Computed values

cubic TiNb3 [Fm-3m, cubic] / MACE-MPA-0 (machine-learned potential) / bulk modulus K 133 GPa